* amorphous Ga2O3, Ga atom (bonded to 4 O; 2.63 Å from the defect) at an O vacancy holding two H (charge +2; as one H on metal and a hydroxyl; the missing O was bonded to 3 Ga; nearest metals Ga at 1.8 Å, Ga at 1.9 Å, Ga at 2.2 Å, Ga at 2.8 Å and Ga at 2.9 Å): LAK on r2SCAN geometries (remark: such values missed their lab check; a learned potential made the glass) nuclear quadrupole coupling constant C_Q of ⁷¹Ga 28.4 MHz
* polar Pca2₁ phase of ZrO2 with 3.12 cat.% Sr and compensating vacancies on 1.56% of O sites, (111) film, +2% biaxial strain, one Zr31SrO63 SQS: LDA (remark: not checked against measurements) cell length a 5.262 Å, unit-cell parameter b 5.063 Å, cell parameter c 5.085 Å
* amorphous In-Ga oxide (In:Ga = 1:1), O atom (neighbours Ga at 1.93 Å (which has 3 O), Ga at 1.93 Å (6 O), In at 2.19 Å (6 O); 3.29 Å from the defect) at an O vacancy holding one H (charge -1; as H on metal; the missing O was bonded to 3 In and 1 Ga; nearest metals Ga at 1.7 Å, In at 1.8 Å, In at 2.5 Å, Ga at 3.6 Å and Ga at 3.7 Å): HSE06 on r2SCAN geometries (remark: such values missed their lab check; a learned potential made the glass; metals trap two of the electrons, and in HSE06 such forms are almost never as stable as charge +1) ¹⁷O quadrupolar coupling constant C_Q -2.35 MHz, electric-field-gradient (EFG) asymmetry η 0.89
* the aqueous cleavage of the Si-N bond of Si(OPO(OH)2)(OH)2-NHSiH3 (a cluster model of nitride in phosphoric acid) by acid hydrolysis with H3O⁺, 3 further explicit waters, etchant at 1 mol/L, associative path: ωB97M-V/SMD//B3LYP-D4 (remark: this method missed its lab check) reactant complex (RC) electronic energy relative to infinitely separated reactants -64.6 kJ/mol, electronic energy of the first transition state (Si-O bond formation) relative to the separated reactants -58.4 kJ/mol, ΔE_el (separated reactants → INT1 adduct) -83.2 kJ/mol, relative electronic energy of TS2 (H transfer, separated reactants as zero) -70.8 kJ/mol, ΔE_el(separated reactants → adduct IM2) -91.6 kJ/mol, electronic energy of TS3 (Si-N bond cleavage) relative to the separated reactants -58.4 kJ/mol
* amorphous indium gallium zinc oxide with an atomic ratio of In:Ga:Zn = 3:2:1, O atom (bonded to 2 In and 1 Ga; 3.99 Å from the defect) at an O vacancy holding one H (charge -1; as H on metal; the missing O was bonded to 3 In and 1 Ga; nearest metals Ga at 1.6 Å, In at 1.7 Å, In at 2.3 Å, In at 2.5 Å and Ga at 3.7 Å): LAK on r2SCAN geometries (remark: such values missed their lab check; a learned potential made the glass; it may ionize in a larger cell; metals trap two of the electrons, and in HSE06 such forms are almost never as stable as charge +1) ¹⁷O quadrupolar coupling constant C_Q 5.45 MHz
* amorphous In-Ga-Zn oxide (In:Ga:Zn = 4:2:3), Ga atom (bonded to 5 O; 3.98 Å from the defect) at an O vacancy holding two H (charge +2; as one H on metal and a hydroxyl; the missing O was bonded to 3 In; nearest metals In at 2.0 Å, In at 2.2 Å, In at 2.2 Å, Ga at 3.0 Å and Zn at 3.1 Å): r2SCAN (remark: such values missed their lab check; a learned potential made the glass) nuclear quadrupole coupling constant C_Q of ⁷¹Ga 15.3 MHz, electric-field-gradient (EFG) asymmetry η 0.65
* breaking of the silicon–silicon bond in Si(SiH3)2(OH)-SiH3 (a molecular model of silicon) by the F⁻ anion with the NH4⁺ cation in water, 3 additional explicit water molecules, 1 M preassociated etchant, associative pathway: PBE0-D3(BJ)/SMD//B3LYP-D4 (remark: this method missed its lab check; in ωB97M-V/SMD it lies below a neighboring minimum, so is no barrier from that side) free energy of the second transition state (Si–Si bond breaking) with respect to the isolated reactants at 25 °C 68.8 kJ/mol, Gibbs free energy of TS3 (H transfer) relative to the separated reactants at 25 °C 64.2 kJ/mol
* gas-phase reaction CoCp(chd) + H2 → CoH(chd) + CpH, chd: 1,3-cyclohexadiene: transition-state theory on r2SCAN-D4//PBE0-D3(BJ) (remark: not checked against measurements; the saddle lies below the separated products; the products need a change of spin; oxidative addition wasn't searched) log10 of the reaction frequency per molecule (s⁻¹) in 100 Pa of co-reactant at 200 °C -16.6, log10 of the reaction frequency per molecule (s⁻¹) in 100 Pa of co-reactant at 300 °C -13.0, log10 of the reaction frequency per molecule (s⁻¹) in 100 Pa of co-reactant at 400 °C -10.5
* bare Pt(111), reaction RuCp2 → Ru(C5H5)* + C5H5* (RuCp2 = bis(cyclopentadienyl)ruthenium), 1.07 nm² cell, gas at 10 Pa: transition-state theory on r2SCAN+rVV10 (remark: this method missed its lab check on sticking probabilities; a higher saddle may lie on the way; its electronic state is in doubt) decadic logarithm of the reverse reaction rate constant, k in s⁻¹, at 250 °C 6.1, log10 of the reaction probability at 250 °C 0.0
* gas-phase dissociative ionization e⁻ + Mg(SMe)2 → Mg(SMe)⁺ + SMe + 2 e⁻: ωB97M-V//ωB97X-D3(BJ) (remark: not checked against measurements) thermodynamic threshold energy at 0 K 10.21 eV
* first intermediate in the aqueous cleavage of the Si-Si bond of SiH2(OH)-Si(SiH3)2GeH3 (a cluster model of SiGe) by OH⁻, 3 further explicit waters, etchant at 1 mol/L, associative path; at this point: adduct: ωB97M-V/SMD//B3LYP-D4 Si(central)–Si(leaving) Wiberg index 0.66, IAO atomic charge at the Si centre 1.10 e, net atomic charge of the leaving Si from IAO population analysis -0.25 e
* a free-standing (010) film of 9 cation layers cut from θ (C2/m) Al2O3, indexed on a 11.8 × 2.9 × 5.6 Å cell, bare: one-shot HSE06 on r2SCAN+rVV10 orbitals and geometries (remark: not checked against measurements; the k-mesh can miss a band edge) χ (bulk CBM, two-surface average) 1.84 eV